First-principles data

Cu2ZrSn(210) (Fm-3m) was studied in r²SCAN, where its surface energy equals 1.1 J/m^2.
Within r²SCAN, Fe3NiN(310) (Pm-3m) is found to have a surface energy of 1.8 J/m^2.
Within r²SCAN, antiperovskite Mn3RhN(210) (Pm-3m) is found to have a surface energy of 1.9 J/m^2.
Hf15SiO32(101) (P-4m2) was studied in r2SCAN+rVV10, where its surface energy equals 1.6 J/m^2.